First-principles data

zirconium titanium selenide (ZrTi2Se6) (#164) / rVV10 / atomic volume 23.6 Å³/atom